{"compound": "nitrided SiO2 on the polar faces of 4H-SiC", "system": "Si atom (bonded to 4 O at 1.61 to 1.75 Å; 2.5 Å from the defect's centre; 4.6 Å into the amorphous SiO2 from the interface at the Si face (0001) of 4H-SiC) at an O vacancy (charge +1; spin moment 1 μB; 5.4 Å into the amorphous SiO2 from the interface at the C face (000-1) of 4H-SiC) in a stack", "method": "PBEsol ΔSCF on HSE06 geometries", "remark": "atoms' shifts narrowly missed their lab check; one small model of the interface; the carrier is trapped on other atoms nearby; the frozen core made Si's shifts 12% too large in test molecules; includes this model's interface dipole", "final-state (screening) part of the Si 2p shift (relative to the mean line inside the 4H-SiC without the defect) [eV]": 1.29}